DFT results

Q: What does DFT (PBEsol) give for BeZn4S3Te2 (No. 160)?
A: The bulk modulus is 65 GPa.

Q: What does DFT-LDA give for the (001) Sc2TaNbGe2 surface (No. 115) (slab thickness = 7.4 Å) (remark: doubtful)?
A: The density of states within about 0.2 eV of the Fermi level is 1.068 states/eV per atom.